| crystal | case | method | remark | result |
|---|---|---|---|---|
| W diffusion along the coincidence interface of Ru(0001) with Ti(0001) | matched at 16:13 surface cells, rotated by 13.9°, Ti strained by 2.2% and 2.2% | r²SCAN | this method missed its lab check; an idealized interface | ΔE_sub of W relative to the most stable W state there 0.00 eV |
| wurtzite-phase AlN(0001) layer between two platinum (111) contacts held at the same potential | 8 cation planes thick, fcc Pt strained to fit the film, abrupt single-domain model, with 1/3 H added for each outermost cation at its top interface, polarized away from the top interface, at the interface that the polarization points away from | r2SCAN+rVV10 | not checked against measurements; an electrode reconstructed | areal density of N-H bonds 4.0 per nm²; shortest length of N-H bonds 1.04 Å; mean length of N-H bonds 1.04 Å |